Ga7AlS8 (#156), +1% uniaxial strain along [11-20] by PBEsol+D3 => calculated minimum direct energy gap 1.685 eV